Computed values

| Formula | System | Theory | Cell parameter a [angstrom] | Average nearest-neighbor distance [angstrom] | Height difference Δz between the highest and lowest atoms [angstrom] | Distance between the centres of the two layers [angstrom] |
|---|---|---|---|---|---|---|
| CoO2 (cobalt(IV) oxide) | isolated sheet, two layers, parallel, O over a deeper O | r2SCAN+D3(BJ) | 2.779 | 1.857 | 6.207 | 4.337 |